According to r2SCAN+rVV10//rev-vdW-DF2, the (102) surface of IrSi [Pnma] (outer planes as cut: Ir/Si/Ir/Si at depths of 0.0/0.6/0.9/1.0 Å, axes: 5.6 × 3.3 × 6.3 Å) (remark: not checked against measurements) has a surface energy per unit area of 2.72 J m⁻². According to r2SCAN+rVV10 with PBEsol's Born charges and ε∞, anatase TiO2 with 2 Al for Ti and 2 Ta for Ti in 8 formula units (lowest arrangement found, stress-free, space group C222, the ideal anatase cell's axes a ≤ b, single domain at 0 K and fixed strain) (remark: this method missed its lab check) has a Tr(ε_static)/3 of 26.8, a static relative permittivity along the a axis of 30.5, a static permittivity in the b direction of 30.5 and a c-axis static dielectric constant of 19.3. According to PBEsol + spin-orbit coupling + Landauer transport, the asymmetric [111] tilt grain boundary in fcc Ir with misorientation angle 33.3° and boundary planes (-1 7 -6)/(-2 3 -1) (remark: the same calculation in r2SCAN missed its lab check; may not be converged) has an areal resistance of 0.731 fΩ m², a mean reflection coefficient for electrons arriving from the (-1 7 -6) grain of 58.3 %, a mean reflection coefficient for electrons arriving from the (-2 3 -1) grain of 58.5 % and an areal Landauer conductance of 0.7989 ×10¹⁵ S/m². According to HSE06 ΔSCF on r2SCAN geometries, a vacancy–H defect pair (Va_In–H_i) in bixbyite In2O3 (charge -2, on the In site with 6 O at 2.13 to 2.23 Å, atom: In with 6 O at 2.08 to 2.26 Å, 3.3 Å from the defect) (remark: such values missed their lab check, which had only other elements) has an In 3d XPS chemical shift vs. the equivalent site in the defect-free crystal of -1.02 eV and an In 3d core-level shift with respect to the site-averaged pristine bulk value of -1.07 eV. According to RPBE//r2SCAN+rVV10, the reaction N2H4 → NH2* + NH2* (dissociative adsorption) on bare Mo(110) (1.12 nm² cell) (remark: not checked against measurements) has an adsorption energy of the reactant before it reacts (negative values mean binding) of -0.92 eV, an energy of the product relative to the separated reactants of -3.44 eV and a reaction energy for the lowest-energy site found, from separated reactants to product of -3.45 eV. According to harmonic transition-state theory on RPBE//rev-vdW-DF2, the elementary step SiF3I* + * → SiF2I* + F* on TaSi2(10-12) with Si termination (remark: a lower path, on which other bonds change too, may exist; the reactant is unbound in this method, so this means little) has a log10(kf/s⁻¹) at 200 °C of 0.7, a log10(kf/s⁻¹) at 300 °C of 2.7 and a log10(kf/s⁻¹) at 400 °C of 4.1. At the DFT-r2SCAN level, an O atom (bonded to 1 In, 1 Ga and 1 Zn; 2.69 Å from the defect) at an O vacancy (charge 0; the missing O was bonded to 1 In and 2 Ga; nearest metals In at 1.5 Å, Ga at 1.7 Å, Ga at 2.8 Å, Zn at 3.2 Å and Zn at 3.3 Å) in a-InGaZnO (In:Ga:Zn = 2:1:1) (remark: not checked against measurements; a learned potential made the glass; with the core hole its sign may differ) shows an O 1s binding energy shift without final-state effects, relative to the O average in the defect-free film of -0.29 eV and a ΔEB(O 1s, initial state) with respect to the same site in the defect-free cell of -0.03 eV. According to a collision-limit estimate on r2SCAN-D4//PBE0-D3(BJ), the gas-phase reaction HfH4 → HfH3 + H (remark: not checked against measurements) has a log10(k∞,max/s⁻¹) at 200 °C of -18.3, a log10(k∞,max/s⁻¹) at 300 °C of -12.1 and a log10(k∞,max/s⁻¹) at 400 °C of -7.7. According to DFT-PBEsol, ZrIr [Cmcm, No. 63] (remark: not checked against measurements) has a squared Drude plasma frequency (ħω_p)² along a of 32.5 eV², a ħ²ω_p² (Drude, E ∥ b) of 6.37 eV² and a squared Drude plasma frequency (ħω_p)² along c of 14.6 eV². According to HSE06-D3(BJ)//r2SCAN+rVV10, the reaction HCOOH → O2CH* + H* (by O-H scission) on amorphous HfO2 with 6.7 OH/nm² (slab cell with a surface area of 1.19 nm²) (remark: r2SCAN+rVV10 missed its lab check on barriers; one patch of a glass that a learned potential made; the saddle may be that of another motion) has an activation barrier relative to the adsorbed state of 0.32 eV and a transition-state energy relative to the separated reactants of -0.87 eV. According to r2SCAN on r2SCAN+rVV10 geometries, a Ga atom (in C2H6Ga; bonded to 2 C, and to 2 Si and 2 Ti of the surface) of reacted GaMe3 (split into C2H6Ga (on Si and Ti) and CH3 (on Si and Ti)) on pristine C54 TiSi2(001) (surface coverage 0.64 nm⁻²) (remark: the thin slab distorts; the surface is metastable, as it has a lower form; other products may be lower) has a net Bader charge of the gallium atom in the ground state of 0.62 e, a Bader charge of Ga with the core hole (hole charge included) of 0.43 e and an increase in the adsorbate's Bader electron population with the core hole (an overestimate of the charge transfer) of 1.08. According to RPBE//rev-vdW-DF2, the elementary step cyclo[C(CHCH2)CHCHCHCH]* → cyclo[C(CHCH)CHCHCHCH]* + H* on the Ni(111) surface has an activation energy (Ea) relative to the adsorbed reactant state of 0.71 eV. According to transition-state theory on RPBE//r2SCAN+rVV10, the reaction Si3H8(g) → Si2H5* + SiH3* (dissociative adsorption; the two halves go to facing atoms of two dimer rows) at whichever two nearby dimer atoms give the lowest path (bare Ge and bare Ge) on clean germanium (001) surface with a 2×1 reconstruction (lateral cell area of 2.56 nm²) (remark: r2SCAN+rVV10 missed its lab check on barriers) has a log10 r (r in s⁻¹ per free site), from the gas phase at 1 Torr and 300 °C of -8.8, a log10 r (r in s⁻¹ per free site), from the gas phase at 1 Torr and 400 °C of -7.5 and a log10 r (r in s⁻¹ per free site), from the gas phase at 1 Torr and 500 °C of -6.5. At the DFT-r2SCAN level, F on O's site in amorphous In-Ga-Zn oxide (In:Ga:Zn = 3:1:1) (charge -1, as a fluoride ion, with two electrons trapped near it, with F bonded to Ga at 1.89 Å, Ga at 2.07 Å) (remark: a learned potential made the glass; in a larger cell the conduction band may take its electrons) shows a highest harmonic vibrational frequency of the defect atoms (host fixed) of 424 cm-1 and a net Bader charge of that fluorine atom of -0.78 e. According to rev-vdW-DF2, B2H6 on clean Pt(111) (coverage 0.94 per nm², reacted: split into B2H3 (on Pt) and 3 × H (on Pt), 4 B-H bonds opened) has a shortest bond from adsorbate B to surface Pt of 2.10 Å. According to PBE0-D3(BJ) on r2SCAN+rVV10 geometries, the reaction Si-O + NH3 → Si-NH2 + H-O of one molecule with one Si-O bond in amorphous silicon oxyfluoride (SiOF) whose F atomic fraction is 7% (represented by Si36F8O68) (attack at the Si of one SiO4 unit, 1.62 Å bond taken as typical, leaving O shared by 2 Si with a bridging angle of 150°) (remark: barely checked against measurements; the glass is a bond-switching model; probably about 0.2 eV too low, to judge by coupled cluster on molecules) has an E(TS) − E(free molecule) − E(empty glass) of 1.51 eV and a barrier height from the molecule's lowest-energy configuration adjacent to the bond of 1.84 eV. At the PBE0-D3(BJ)//ωB97X-D3(BJ) level, gaseous Zr(NEtMe)4 (name: tetrakis(ethylmethylamido)zirconium (TEMAZ)) (remark: not checked against measurements; more diffuse functions might bind the anion more; the ion is at best metastable) shows an electron affinity E(optimized neutral) − E(optimized anion) of -0.30 eV and an E(neutral) − E(anion) at the anion's equilibrium geometry of 0.21 eV. At the rev-vdW-DF2//r2SCAN+rVV10 level, the reaction HfCp(NMe2)3 → Hf(C5H5)(NMe2)2* + NMe2* (HfCp(NMe2)3 = (cyclopentadienyl)tris(dimethylamido)hafnium) at a full inhibitor layer of aniline (bound by aniline → C6H6N* + ½ H2; 1.9 per nm²) on bare Ru(0001) surface (slab cell with a surface area of 1.57 nm²) (remark: not checked against measurements; an unconfirmed saddle) shows a transition-state energy relative to the separated reactants of 1.44 eV, an activation barrier relative to the adsorbed state of 2.38 eV and a ΔE‡ shift of the TS level by the inhibitor (inhibited − uninhibited, best site on each) of 3.21 eV. At the r2SCAN+rVV10 level, the reaction aniline → C6H6N* + H* (by C-H scission, on the surface's metal atoms) on bare tetragonal W2N(001), of the β-Mo2N type (slab cell with a surface area of 1.46 nm²) (remark: not checked against measurements; the slab has a lower form) shows a reaction energy from the separated reactants to the adsorbed products, with the surface annealed of -3.86 eV. According to transition-state theory on rev-vdW-DF2//r2SCAN+rVV10, the reaction N-H* + MoO2Cl2 → N-MoO2Cl* + HCl (first ligand exchange) on GaN(10-10) surface with every top-layer Ga capped by one NH2 and every top-layer N capped by one H (lateral cell area of 0.99 nm²) (remark: r2SCAN+rVV10 missed its lab check on barriers; a higher saddle may lie on the way; the products lie above the transition state) has a common logarithm of the rate constant in s⁻¹ for the adsorbed reactant to cross the barrier at 100 °C of 5.3, a common logarithm of the rate constant in s⁻¹ for the adsorbed reactant to cross the barrier at 200 °C of 6.8, a common logarithm of the rate constant in s⁻¹ for the adsorbed reactant to cross the barrier at 300 °C of 7.7 and a common logarithm of the rate constant in s⁻¹ for the adsorbed reactant to cross the barrier at 400 °C of 8.4. At the harmonic transition-state theory on r2SCAN+rVV10//rev-vdW-DF2 level, the elementary step SiF2I2* + * → SiF2I* + I* on NbSi2(10-12) with Si termination (remark: the same calculation in rev-vdW-DF2 missed its lab check on barriers; the saddle is mainly another motion than the bond's breaking) shows a log10(kf/s⁻¹) at 200 °C of 10.6, a log10(kf/s⁻¹) at 300 °C of 10.9, a log10(kf/s⁻¹) at 400 °C of 11.2, a log10 of the reverse rate constant in s⁻¹ at 300 °C, per site at unit coverages of -3.5 and a log10 of the reaction probability per gas-surface collision at 300 °C of -1.7. At the rev-vdW-DF2//r2SCAN+rVV10 level, the etch step *NbO + *Cl → NbOCl(g) (the Nb is an adatom, and takes Cl from the terrace) on Nb(110) with a terrace Cl coverage of 0.8 nm⁻² (A = 1.23 nm² per surface cell) (remark: not checked against measurements; the open-shell product is less sure) shows an energy to desorb the gaseous product of 5.34 eV and a product desorption energy from the most stable adsorption geometry found of 5.64 eV. At the PBE0-D3(BJ)//ωB97X-D3(BJ) level, gaseous CuCp(py) (name: (cyclopentadienyl)(pyridine)copper) (remark: not checked against measurements; the double hybrid and the other functionals disagree) shows an IE_v of 6.51 eV and a first adiabatic ionization energy of 6.42 eV. At the transition-state theory with Eckart tunneling on PW6B95-D3(BJ)//ωB97X-D3(BJ) level, the abstraction TiBr4(g) + H(g) → TiBr3(g) + HBr(g) (remark: not checked against measurements) shows a log₁₀ of the rate coefficient in cm³ molecule⁻¹ s⁻¹ at 100 °C in the high-pressure limit of -11.3, a log₁₀ of the rate coefficient in cm³ molecule⁻¹ s⁻¹ at 200 °C in the high-pressure limit of -10.9, a log₁₀ of the rate coefficient in cm³ molecule⁻¹ s⁻¹ at 300 °C in the high-pressure limit of -10.7 and a log₁₀ of the rate coefficient in cm³ molecule⁻¹ s⁻¹ at 400 °C in the high-pressure limit of -10.4. At the harmonic transition-state theory on rev-vdW-DF2 level, CH3NCH* + O* -> CH3NC* + OH* on Cu (111) (remark: this method missed its lab check on barriers) shows a log10 of the site-normalized forward rate constant in s⁻¹ at unit coverages, 200 °C of 8.1, a log10 of the site-normalized forward rate constant in s⁻¹ at unit coverages, 300 °C of 9.1, a log10 of the site-normalized forward rate constant in s⁻¹ at unit coverages, 400 °C of 9.8 and a log10 of the reverse rate constant in s⁻¹ at 300 °C, per site at unit coverages of 3.1. According to binary-encounter-Bethe (BEB) theory on Hartree-Fock orbitals with an ωB97M-V threshold, gaseous TeI2 (name: tellurium diiodide) (remark: not checked against measurements) has a kiz (Maxwellian, Te = 2 eV) of 1.1e-15 m³/s, a kiz (Maxwellian, Te = 3 eV) of 7e-15 m³/s, a kiz (Maxwellian, Te = 5 eV) of 3.6e-14 m³/s and a kiz (Maxwellian, Te = 10 eV) of 1.5e-13 m³/s. According to r2SCAN+rVV10, the reaction O-H* + Hf(NEtMe)4 → O-Hf(NEtMe)3* + HNEtMe (Hf(NEtMe)4 = tetrakis(ethylmethylamido)hafnium) on hydroxylated monoclinic ZrO2(-111), with 4.5 bridging OH per nm² (1.33 nm² cell) has a final-state (FS) bond length of the new Hf–O bond of 1.91 Å. According to r2SCAN+rVV10, a loss peak (mostly the O-H stretch of hydrogen-bonded OH bonded to two Al and Hf; the higher in wavenumber of 2 such) in the infrared difference spectrum (after less before, reacting groups only, field normal to the surface, 20 cm-1 line width) of the step O-HfCl3* + H2O → O-HfCl2(OH)* + HCl (earlier: HfCl4 binds at O-H and loses Cl as HCl) on hydroxylated α-Al2O3(0001), with 15.3 bridging OH per nm² (1.4 nm² cell) (remark: not checked against measurements; the product may have lower forms) has an integrated IR intensity of a single line as high as the loss peak, per cell of 6.8 km/mol. At the ωB97M-V//PBE0-D3(BJ) level, the gas-phase reaction Mo(NtBu)2(NH2)2 → Mo(NtBu)2(NH2) + NH2 (remark: not checked against measurements) shows a DH_298 (bond dissociation enthalpy) of 347.5 kJ/mol, a Gibbs free energy of reaction at 298 K and 1 bar of 297 kJ/mol, a Gibbs free energy of reaction at 500 K and 1 bar of 263 kJ/mol and a Gibbs free energy of reaction at 700 K and 1 bar of 229 kJ/mol. According to ωB97X-D3(BJ), gaseous n-C3F7OCH3⁺ (doublet, in loosely held pieces, cation of: heptafluoropropyl methyl ether) has a Hirshfeld charge on O of -0.01 e, an algebraically smallest Hirshfeld charge of an individual fluorine atom of -0.07 e, a most positive stockholder (Hirshfeld) charge of any F atom of 0.08 e, a Hirshfeld spin population on the O atom of 0.02, a lowest Hirshfeld spin population among the fluorine atoms of 0.00 and a highest Hirshfeld-partitioned spin population at a single F center of 0.12. According to LAK on r2SCAN geometries, a Zn atom (bonded to 4 O; 3.69 Å from the defect) at interstitial H (charge -1; as a hydroxyl; nearest metals In at 2.6 Å, In at 2.6 Å, In at 2.8 Å, Zn at 3.1 Å and In at 3.2 Å) in a-InGaZnO (In:Ga:Zn = 2:2:1) (remark: such values missed their lab check; a learned potential made the glass; metals trap two of the electrons, and in HSE06 such forms are almost never as stable as charge +1; includes a lasting rearrangement of the glass) has a ⁶⁷Zn C_Q of 16.9 MHz. According to DD-r2SCAN, a vacancy–vacancy defect pair (Va_O–Va_O) in Si2N2O [Cmc2_1, No. 36] (most stable geometry for each charge state) (remark: not checked against measurements) has a defect relaxation volume in charge state -1 at EF = E_VBM of -14.2 Å³ and a relaxation volume for q = -1, EF at the CBM of -24.3 Å³.